DFT results

We ran PBE0 on LiNbO3-type TiZnO3 and found that its theoretical minimum direct band gap is 5.247 eV. Measurements on TiZnO3 (R-3) find a band gap of 3.1 eV.
We ran PBEsol on triclinic Al2In4As5Sb [P1] (remark: doubtful: it relaxed to a cell whose proportions differ from the given one's by over 8%) and found that its formation energy from the elements is -0.20 eV per atom.
When monoclinic Pt3Ta5Si8 [Pm] is calculated with PBEsol, the DOS within ~0.4 eV of E_F is 0.386 states/eV per atom.
We ran r2SCAN on tetragonal Ti2SrBaO6 [P4/mmm] (under biaxial strain of -1.5% in the (110) plane) and found that its relative change in the (110) interplanar spacing is 0.898 %.
We ran optB88-vdW on monoclinic NiOs3Sb3As5 [Pm] (remark: doubtful) and found that its DOS within ~0.4 eV of E_F is 0.280 states/eV per atom.
When orthorhombic Mn2Ca3O7 [Cmc2_1] (uniaxial strain ∥ [001]: -1.5%) is calculated with PBEsol, the CBM effective mass is 0.59 m_0.
We ran r2SCAN on hexagonal CuRb5Se3 [P-62m] (under biaxial strain of +3% in the (11-20) plane) (remark: doubtful) and found that its hole effective mass m_h* harmonically averaged over directions is 3.093 m_0.
We ran PET-OMat-S (machine-learned potential) on orthorhombic CsO3Cl [Pnma] (under biaxial strain of +3.6% in the (001) plane) and found that its elastic strain energy is 2.417 meV/atom and its mean in-plane normal stress in the tension-positive convention is 0.390 GPa.
When a sheet of HfSe2 (-0.8% biaxial strain in its plane) is calculated with LDA, the lowest zone-center optical phonon frequency (negative if imaginary) is 95.09 cm-1.
We ran PBE on monoclinic ordered Si0.375Ge0.625 [Pm] (under biaxial strain of -1% in the (010) plane) and found that its average volume per atom is 22.2 Å³ per atom.
We ran HSE06 on monoclinic ordered Sn0.25Ge0.75Se [Cc] (remark: doubtful: it includes the strain energy of another functional's geometry) and found that its configurational energy (Pm ordering taken as zero) is -3.151 meV/atom.
When tetragonal PbCdSe2 [P-4m2] is calculated with PBE, the formation energy from the elements is -0.48 eV per atom.
When rhombohedral GeSc2S2Te2 [R3m] (at a pressure of 1.5 GPa) is calculated with LDA, the average volume per atom is 23.2 Å³ per atom.
We ran revPBE on Na2Mn2PAs [P4mm] (spins alternating (110) planes) (remark: doubtful: it includes the strain energy of another functional's geometry) and found that its total energy relative to the ferromagnetically initialized calculation is 7.79 meV per Mn atom.
We ran r2SCAN+rVV10 on tetragonal ZrSc2CaO6 [P4/mmm] and found that its theoretical minimum direct band gap is 1.763 eV.
We ran r2SCAN on trigonal PbGe7 [P3m1] (uniaxial strain ∥ [1-100]: +3.6%) and found that its DOS within ~0.2 eV of E_F is 0.119 states/eV per atom.
When rhombohedral Al4C2Sn [R3m] is calculated with PET-MAD-S 1.6 (machine-learned potential), the formation energy from the elements is 0.05 eV per atom.
We ran r2SCAN on monoclinic NbTaO5 [Pm] and found that its formation energy from the elements is -3.01 eV per atom.
When rhombohedral ordered CuCl0.5I0.5 [R-3m] is calculated with MACE-MPA-0 (machine-learned potential), the average volume per atom is 20.3 Å³ per atom.
When monoclinic HgCd4Mg3Te8 [Pm] is calculated with LDA, the average volume per atom is 33.0 Å³ per atom.
We ran LDA on vacancy-ordered double perovskite TiK2Cl6 and found that its theoretical minimum direct band gap is 1.974 eV.
When Co4Al3Fe [P4/mmm] (P4/mmm order with 33% unlike pairs) is calculated with PBE, the net magnetization is 0.66 μB/atom.
When Ti2NbCN2 [Imm2] is calculated with LDA (remark: doubtful: it includes the strain energy of another functional's geometry), the formation energy from the elements is -1.59 eV per atom.
We ran Tersoff (force field) on rhombohedral ordered Ge0.25Si0.75 [R3m] and found that its average volume per atom is 20.6 Å³ per atom.